{"formula": "Rh3In", "sg": "Pmmn", "case": "(100) surface, 6.8 Å film", "xc": "DFT-HSE06", "WF [eV]": 4.54}
{"formula": "Ca2La2Ir8As5P3", "sg": "#44", "xc": "DFT-r2SCAN", "cell volume per atom [Å³/atom]": 18.7}
{"formula": "CaAg2", "sg": "Imma", "case": "Y substituting for Ca, 1 in 8", "xc": "mBEEF", "density of states within about 0.4 eV of the Fermi energy [states/eV per atom]": 0.433}
{"formula": "Ca6TiO8", "sg": "#225", "xc": "DFT-PBEsol", "elastic stiffness constant C44 [GPa]": 73.64, "Poisson's ratio from the Hill-averaged bulk and shear moduli": 0.227}
{"formula": "La5AuSn2", "sg": "#55", "xc": "DFT-r2SCAN", "density of states within about 0.4 eV of the Fermi energy [states/eV per atom]": 0.887}
{"formula": "SrPt3P", "sg": "#12", "case": "K_Sr, substituted fraction x = 1/6", "xc": "DFT-HSE06", "remark": "doubtful: the cells may differ in a second way, such as a distortion that only some of them made, so their differences needn't come from the stated change", "density of states within about 0.4 eV of the Fermi energy [states/eV per atom]": 0.204}
{"formula": "3R-AgInO2", "case": "Se_In, substituted fraction x = 1/7", "experiment": "undoped AgInO2 (α, delafossite, R-3m): band gap = 1.92 eV", "xc": "rSCAN", "computed largest gap near EF [eV]": 1.166, "computed HOMO-LUMO gap [eV]": 0.000}
{"formula": "Ti2CSb", "sg": "#166", "case": "(11-20)-oriented surface, 8.0 Å thin film", "xc": "LDA (VWN)", "computed energy band gap [eV]": 0.00}